Simulation summary

r2SCAN predicts that SrAl₂Si₂O₈ in P-3c1 has an rms displacement of Sr along c at 298 K of 0.085 angstrom, a root-mean-square displacement of strontium perpendicular to the c axis at 298 K of 0.097 angstrom, an rms displacement of Al along c at 298 K of 0.074 angstrom, a root-mean-square displacement of aluminum perpendicular to the c axis at 298 K of 0.073 angstrom, an rms displacement of Si along c at 298 K of 0.073 angstrom and a root-mean-square displacement of silicon perpendicular to the c axis at 298 K of 0.070 angstrom.